We ran DFT-r2SCAN on Cs₄LuSc₃O₈ (P1) (temperature: 300) and found that its largest eigenvalue of κ_lat (r2SCAN, phonon BTE, T = 300 K) is 1.06 W/m·K, its directionally averaged lattice thermal conductivity κ_l at room temperature for a monoisotopic composition (Peierls–Boltzmann equation, r2SCAN) is 0.94 W/m·K, its Γ_4ph/Γ_total of heat-carrying phonons at room temperature (r2SCAN, BTE) is 26 % and its Λ_50 at room temperature (phonon BTE, r2SCAN) is 1.6 nm.
When Cu₂CoRhO₄ (P3̄m1) (temperature: 300) is calculated with DFT-r2SCAN, the largest eigenvalue of κ_lat (r2SCAN, phonon BTE, T = 300 K) is 66.86 W/m·K, the directionally averaged lattice thermal conductivity κ_l at room temperature for a monoisotopic composition (Peierls–Boltzmann equation, r2SCAN) is 66.38 W/m·K, the Γ_4ph/Γ_total of heat-carrying phonons at room temperature (r2SCAN, BTE) is 13 % and the Λ_50 at room temperature (phonon BTE, r2SCAN) is 88.9 nm.
We ran DFT-r2SCAN on Cu₄TiSe₄ (P4̄3m) (temperature: 300) and found that its largest eigenvalue of κ_lat (r2SCAN, phonon BTE, T = 300 K) is 3.36 W/m·K, its directionally averaged lattice thermal conductivity κ_l at room temperature for a monoisotopic composition (Peierls–Boltzmann equation, r2SCAN) is 3.37 W/m·K, its Γ_4ph/Γ_total of heat-carrying phonons at room temperature (r2SCAN, BTE) is 13 %, its Λ_50 at room temperature (phonon BTE, r2SCAN) is 108.3 nm, its a-axis lattice thermal conductivity at room temperature (r2SCAN, phonon BTE) is 3.36 W/m·K and its lattice thermal cond. κ_latt ∥ b (T = 300 K, r2SCAN, Boltzmann eq.) is 3.36 W/m·K.
We ran DFT-r2SCAN on CsLuO2 (P63/mmc) (temperature: 300) and found that its largest eigenvalue of κ_lat (r2SCAN, phonon BTE, T = 300 K) is 9.44 W/m·K, its lowest principal lattice thermal conductivity at room temperature from the phonon Boltzmann equation with r2SCAN force constants is 5.62 W/m·K, its ratio of maximum to minimum directional lattice thermal conductivity at room temperature from the Boltzmann transport equation with the r2SCAN functional is 1.68, its directionally averaged lattice thermal conductivity κ_l at room temperature for a monoisotopic composition (Peierls–Boltzmann equation, r2SCAN) is 8.17 W/m·K, its r2SCAN Boltzmann-equation mean phonon linewidth relative to frequency at room temperature is 2.6 % and its Λ_50 at room temperature (phonon BTE, r2SCAN) is 24.0 nm.
When trirutile-type magnesium bismuthate is calculated with DFT-r2SCAN, the largest eigenvalue of κ_lat (r2SCAN, phonon BTE, T = 300 K) is 13.31 W/m·K, the Λ_50 at room temperature (phonon BTE, r2SCAN) is 75.4 nm, the directionally averaged lattice thermal conductivity κ_l at room temperature for a monoisotopic composition (Peierls–Boltzmann equation, r2SCAN) is 13.24 W/m·K and the Γ_4ph/Γ_total of heat-carrying phonons at room temperature (r2SCAN, BTE) is 5 %.
When ordered Zr₀.₅Ti₀.₅O₂ (Pca2₁) (temperature: 300) is calculated with DFT-r2SCAN, the largest eigenvalue of κ_lat (r2SCAN, phonon BTE, T = 300 K) is 4.02 W/m·K, the directionally averaged lattice thermal conductivity κ_l at room temperature for a monoisotopic composition (Peierls–Boltzmann equation, r2SCAN) is 3.52 W/m·K, the Γ_4ph/Γ_total of heat-carrying phonons at room temperature (r2SCAN, BTE) is 4 % and the Λ_50 at room temperature (phonon BTE, r2SCAN) is 15.6 nm.
When Tm₆UO₁₂ (R3̄) is calculated with DFT-r2SCAN, the largest eigenvalue of κ_lat (r2SCAN, phonon BTE, T = 300 K) is 6.24 W/m·K, the Λ_50 at room temperature (phonon BTE, r2SCAN) is 69.9 nm, the directionally averaged lattice thermal conductivity κ_l at room temperature for a monoisotopic composition (Peierls–Boltzmann equation, r2SCAN) is 5.16 W/m·K and the Γ_4ph/Γ_total of heat-carrying phonons at room temperature (r2SCAN, BTE) is 14 %.
We ran DFT-r2SCAN on Si₃O₄NF (Cm) (temperature: 300) and found that its largest eigenvalue of κ_lat (r2SCAN, phonon BTE, T = 300 K) is 9.53 W/m·K, its lowest principal lattice thermal conductivity at room temperature from the phonon Boltzmann equation with r2SCAN force constants is 7.08 W/m·K, its ratio of maximum to minimum directional lattice thermal conductivity at room temperature from the Boltzmann transport equation with the r2SCAN functional is 1.35, its directionally averaged lattice thermal conductivity κ_l at room temperature for a monoisotopic composition (Peierls–Boltzmann equation, r2SCAN) is 8.46 W/m·K, its mode-averaged phonon linewidth normalized by frequency at room temperature with the r2SCAN meta-GGA is 2.5 % and its fractional contribution of intermode tunnelling to κ_ph at room temperature from the phonon Boltzmann equation in r2SCAN is 3 %.
When Ba4(O2)Br6 (P63mc) (temperature: 300) is calculated with r2SCAN+rVV10, the largest eigenvalue of κ_lat (r2SCAN, phonon BTE, T = 300 K) is 0.57 W/m·K, the directionally averaged lattice thermal conductivity κ_l at room temperature for a monoisotopic composition (Peierls–Boltzmann equation, r2SCAN) is 0.56 W/m·K, the Γ_4ph/Γ_total of heat-carrying phonons at room temperature (r2SCAN, BTE) is 10 % and the Λ_50 at room temperature (phonon BTE, r2SCAN) is 12.0 nm.
When In₆MoO₁₂ (R3̄) (temperature: 300) is calculated with DFT-r2SCAN, the largest eigenvalue of κ_lat (r2SCAN, phonon BTE, T = 300 K) is 2.47 W/m·K, the lowest principal lattice thermal conductivity at room temperature from the phonon Boltzmann equation with r2SCAN force constants is 2.00 W/m·K, the ratio of maximum to minimum directional lattice thermal conductivity at room temperature from the Boltzmann transport equation with the r2SCAN functional is 1.24, the directionally averaged lattice thermal conductivity κ_l at room temperature for a monoisotopic composition (Peierls–Boltzmann equation, r2SCAN) is 2.15 W/m·K, the mode-averaged phonon linewidth normalized by frequency at room temperature with the r2SCAN meta-GGA is 6.1 % and the wave-like tunneling fraction of the lattice thermal conductivity at room temperature calculated with r2SCAN is 35 %.
We ran DFT-r2SCAN on NaCaSb (F4̄3m) (temperature: 300) and found that its largest eigenvalue of κ_lat (r2SCAN, phonon BTE, T = 300 K) is 5.39 W/m·K, its directionally averaged lattice thermal conductivity κ_l at room temperature for a monoisotopic composition (Peierls–Boltzmann equation, r2SCAN) is 5.43 W/m·K, its Γ_4ph/Γ_total of heat-carrying phonons at room temperature (r2SCAN, BTE) is 8 % and its Λ_50 at room temperature (phonon BTE, r2SCAN) is 29.4 nm.
When LiCaCl₃ (C2/c) (temperature: 300) is calculated with DFT-r2SCAN, the largest eigenvalue of κ_lat (r2SCAN, phonon BTE, T = 300 K) is 1.80 W/m·K, the lowest principal lattice thermal conductivity at room temperature from the phonon Boltzmann equation with r2SCAN force constants is 0.96 W/m·K, the ratio of maximum to minimum directional lattice thermal conductivity at room temperature from the Boltzmann transport equation with the r2SCAN functional is 1.88, the directionally averaged lattice thermal conductivity κ_l at room temperature for a monoisotopic composition (Peierls–Boltzmann equation, r2SCAN) is 1.36 W/m·K, the r2SCAN Boltzmann-equation mean phonon linewidth relative to frequency at room temperature is 3.8 % and the fractional contribution of intermode tunnelling to κ_ph at room temperature from the phonon Boltzmann equation in r2SCAN is 21 %.
We ran r2SCAN+rVV10 on CaBe2As2 (P-3m1) (temperature: 300, grain: 50) and found that its largest eigenvalue of κ_lat (r2SCAN, phonon BTE, T = 300 K) is 34.21 W/m·K, its directionally averaged lattice thermal conductivity κ_l at room temperature for a monoisotopic composition (Peierls–Boltzmann equation, r2SCAN) is 29.03 W/m·K, its Γ_4ph/Γ_total of heat-carrying phonons at room temperature (r2SCAN, BTE) is 12 %, its Λ_50 at room temperature (phonon BTE, r2SCAN) is 57.5 nm and its κ_L/κ_L,bulk for 50 nm grains at room temperature (r2SCAN+vdW) is 46 %.
We ran DFT-r2SCAN on Mg4ScO4N (I4/mmm) (temperature: 300, grain: 20) and found that its largest eigenvalue of κ_lat (r2SCAN, phonon BTE, T = 300 K) is 25.98 W/m·K, its directionally averaged lattice thermal conductivity κ_l at room temperature for a monoisotopic composition (Peierls–Boltzmann equation, r2SCAN) is 26.31 W/m·K, its Γ_4ph/Γ_total of heat-carrying phonons at room temperature (r2SCAN, BTE) is 9 % and its Λ_50 at room temperature (phonon BTE, r2SCAN) is 40.1 nm.
We ran DFT-r2SCAN on Ba₃Zr₂O₇ (I4/mmm) (temperature: 300) and found that its largest eigenvalue of κ_lat (r2SCAN, phonon BTE, T = 300 K) is 4.01 W/m·K, its directionally averaged lattice thermal conductivity κ_l at room temperature for a monoisotopic composition (Peierls–Boltzmann equation, r2SCAN) is 3.44 W/m·K, its Γ_4ph/Γ_total of heat-carrying phonons at room temperature (r2SCAN, BTE) is 16 % and its Λ_50 at room temperature (phonon BTE, r2SCAN) is 4.5 nm.
When CdGe(PO₄)₂ (C2/m) is calculated with DFT-r2SCAN, the largest eigenvalue of κ_lat (r2SCAN, phonon BTE, T = 300 K) is 6.03 W/m·K, the Λ_50 at room temperature (phonon BTE, r2SCAN) is 6.8 nm, the directionally averaged lattice thermal conductivity κ_l at room temperature for a monoisotopic composition (Peierls–Boltzmann equation, r2SCAN) is 4.04 W/m·K and the Γ_4ph/Γ_total of heat-carrying phonons at room temperature (r2SCAN, BTE) is 15 %.